Calculated properties

SiH(NMe2)3 adsorbed on bare RuAl(110), undissociated, 1.00 molecules/nm²; rev-vdW-DF2 (remark: at best metastable, as a reacted form is lower in r2SCAN+rVV10); minimum N-Ru distance between adsorbate N and surface Ru: 2.33 Å
NH/(2×2)-O/Ru(0001) with a quarter monolayer of hcp-site O, undissociated, 0.99 molecules/nm²; RPBE; minimum N-Ru distance between adsorbate N and surface Ru: 2.01 Å
imidazole adsorbed on bare RuO2(110), undissociated, 0.85 molecules/nm²; vdW-DF2; minimum N-Ru distance between adsorbate N and surface Ru: 2.17 Å
SiCl2N(CH3)2 adsorbed on Ru/Si-terminated CsCl-type RuSi(110); rev-vdW-DF2; nearest surface Ru distance from adsorbate N: 2.32 Å; nearest surface Ru distance from adsorbate Si: 2.36 Å; intramolecular C–N bond length of the adsorbed species: 1.49 Å; intramolecular N–Si bond length of the adsorbed species: 1.87 Å; intramolecular Si–Cl bond length of the adsorbed species: 2.11 Å